{"formula": "Zr0.47La0.28Al0.25O0.96N0.517 glass", "xc": "DFT-r2SCAN", "remark": "a learned potential made the glass", "εs": 23.1}
{"formula": "29In2O3–45.2SnO2–25.8ZnO glass (mol%)", "xc": "DFT-r2SCAN", "remark": "a learned potential made the glass", "εs": 15.1}
{"formula": "amorphous Sb22Sn15Ge13Se50", "xc": "DFT-r2SCAN", "remark": "a learned potential made the glass", "εs": 31.6}
{"formula": "Hf0.74Si0.26O1.687N0.209 glass", "xc": "DFT-r2SCAN", "remark": "a learned potential made the glass", "εs": 13.7}